Simulation summary

r²SCAN on HSE06 geometries predicts that N at the O position neighboring Y at the Zr position in monoclinic ZrO$_2$ (charge +3, spin 1/2, on the O site with 3 Zr at a mean 2.09 Å, about C1 symmetry, nucleus: Zr with 7 O at 2.02 to 2.35 Å, 3.15 Å from the atom with the most spin) has a quadrupole coupling eQVzz/h of ⁹¹Zr of -37.5 MHz and a net spin on the atom (in its Voronoi cell) of 0.011 electrons.
DFT-HSE06 gives La at the Zr position neighboring Ta at the Hf position in ordered Hf$_{0.5}$Zr$_{0.5}$O$_2$ (No. 7) (polar orthorhombic phase, Hf and Zr in alternate (001) planes, charge -1, spin 1/2, about C1 symmetry, nucleus: Zr with 7 O at 2.04 to 2.26 Å, 3.45 Å from the atom with the most spin) (remark: not checked against measurements) a quadrupole coupling eQVzz/h of ⁹¹Zr of -13.1 MHz and a field-gradient asymmetry η of 0.76.